1. Li5Be2Mo8Si14N32 [P-3m1]: r²SCAN+rVV10 net magnetic moment μ 0.00 μ_B/atom
2. YPaO4 [C2/m]: r2SCAN meta-GGA net magnetic moment μ 0.00 μ_B/atom
3. In4SbSe3 [I4/mmm]: r²SCAN+rVV10 net magnetic moment μ 0.00 μ_B/atom
4. BaSrBi6 [P4/mmm]: r²SCAN+rVV10 net magnetic moment μ 0.00 μ_B/atom
5. Cu3HfTa3O12 [R3c]: r2SCAN meta-GGA net magnetic moment μ 0.11 μ_B/atom
6. K5Mo2O8(OH)·H2O [P21/m]: r2SCAN meta-GGA net magnetic moment μ 0.00 μ_B/atom
7. K3Ca12Bi4Se3I3Br6 [Pm-3n]: r2SCAN meta-GGA net magnetic moment μ 0.00 μ_B/atom
8. K5Cu3Hf4O12 [P-62m]: HSEsol net magnetic moment μ 0.00 μ_B/atom